1. α-cristobalite SiO2(101) with a single-silanol surface concentration of 4.9 × 10¹⁴ cm⁻², reaction O-SiI3* + H2O → O-SiI2(OH)* + HI (co-reactant's ligand exchange; following O-H* + SiI4 → O-SiI3* + HI; the grafted Si is bonded to one O of the surface), 1.63 nm² cell: rev-vdW-DF2//r2SCAN+rVV10 (remark: r2SCAN+rVV10 missed its lab check on barriers) ΔE‡ relative to the adsorbed reactants 0.86 eV, transition-state energy relative to the separated reactants 0.15 eV, reverse activation energy relative to the adsorbed products 0.95 eV